DFT results

Calculations on CoRu7 [Fm-3m] (biaxially strained by -0.8% in the (001) plane) with optB88-vdW yield a density of states within about 0.2 eV of the Fermi level of 1.047 states/eV per atom. Calculations on TlAuCdS2 [P2/c] (on the lattice of TlAgCdS2) with GW (G0W0 from r2SCAN) yield a computed smallest direct gap of 2.261 eV. With PBEsol, we obtain for ordered Cd0.5Hg0.25Zn0.25S [Pm] (Pm site ordering, fraction of unlike pairs = 46%) a volume of 23.5 Å³ per atom. With r2SCAN, we obtain for SrNa2Se2 [P-3m1] (biaxially strained by -1% in the (11-20) plane) a computed band gap of 3.08 eV.